Calculated properties

zinc-blende GaAs, pair made of carbon on the arsenic site and antisite arsenic on the gallium sublattice (CAs–AsGa), charge -1, atom: As with 1 C at 2.05 Å and 3 As at 2.64 to 2.72 Å, part of the defect by HSE06 ΔSCF on r2SCAN geometries (remark: such values missed their lab check; one k-point can split like atoms by about 0.3 eV) → As 3d core-level shift relative to the perfect crystal 0.61 eV